Q: What does DFT (PBEsol) give for a (0001)-oriented surface of hexagonal SbTi₆Zn (#187)?
A: The surface energy is 1.79 J/m2.